Computed values

Formula  System  Method  Remark  Adsorption energy of the intact molecule, negative when bound [eV]
bare TiN(100)  (ethylcyclopentadienyl)(pyrrolyl)ruthenium adsorbed on a full inhibitor layer of aniline (bound by aniline → C6H6N* + ½ H2; 4.5 per nm²), 1.78 nm² cell  r2SCAN+rVV10  not checked against measurements; its electronic state is in doubt  -0.62
clean W(110)  HfCl4 adsorbed on a full inhibitor layer of (3-aminopropyl)triethoxysilane (bound by APTES → SiC7H18NO2* + C2H5O*; 1.3 per nm²), less one molecule per cell,, 1.48 nm² cell  rev-vdW-DF2//r2SCAN+rVV10  not checked against measurements  -2.94